Calculated properties

r²SCAN+rVV10 predicts that β-Si3N4(10-10) with 4.5 NH2 and 4.5 NH per nm², after replacing 3.0 NH2 per nm² by Br (1.32 nm² cell) (remark: from a provisional projection) has an average Si-N back-bond ICOHP before surface modification (bonds that stay intact, surface Si that receives 1 added Br) of -8.15 eV and an avg. ICOHP (Si–N back bonds, intact), after modification, surface Si bound to 1 added Br of -8.14 eV.
r²SCAN+rVV10 predicts that initially bare NbN(100) with 2.6 N per nm² removed and 3 F put in place of each (lateral cell area of 0.78 nm²) (remark: from a provisional projection) has an average Nb-N back-bond ICOHP before surface modification (bonds that stay intact, surface Nb that receives 1 added F) of -3.78 eV and an avg. ICOHP (Nb–N back bonds, intact), after modification, surface Nb bound to 1 added F of -3.54 eV.
r²SCAN+rVV10 predicts that Br-for-NH2 exchanged AlN(10-10) at 1.1 per nm², with one NH2 on each top Al and one H on each top N before the exchange (lateral cell area of 0.93 nm²) (remark: from a provisional projection) has an average Al-N back-bond ICOHP before surface modification (bonds that stay intact, surface Al that receives 1 added Br) of -5.41 eV and an avg. ICOHP (Al–N back bonds, intact), after modification, surface Al bound to 1 added Br of -5.56 eV.
r²SCAN+rVV10 gives initially bare cubic TaN(100), after replacing 7.8 N per nm² by 2 O each (0.77 nm² cell) (remark: a rebuilt layer, which a real surface needn't reach; from a provisional projection; r2SCAN+rVV10's magnetism here may be an artefact; the slab may be too thin; the starting surface has a lower form) an ICOHP before modification, averaged over the intact back bonds between N and lifted surface Ta bound to 3 added O of -3.95 eV and an avg. intact Ta-N back-bond ICOHP (after modification, lifted surface Ta bonded to 3 added O) of -7.70 eV.
r²SCAN+rVV10 predicts that F adsorbed on clean HfN(100), coverage 9.8 nm⁻² (lateral cell area of 0.81 nm²) (remark: a rebuilt layer, which a real surface needn't reach; from a provisional projection; r2SCAN+rVV10's magnetism here may be an artefact) has an average Hf-N back-bond ICOHP before surface modification (bonds that stay intact, surface Hf that receives 1 added F) of -4.08 eV and an avg. ICOHP (Hf–N back bonds, intact), after modification, surface Hf bound to 1 added F of -4.04 eV.